First-principles data

rutile-type iridium(IV) oxide (001) surface, 8.0-Å-thick slab
functional: PBEsol
vacuum work function: 5.11 eV

C54 titanium disilicide (010) surface, 4.1-Å-thick slab
functional: PBEsol
vacuum work function: 4.49 eV
experiment: TiSi2 (Fddd): work function 4.1 eV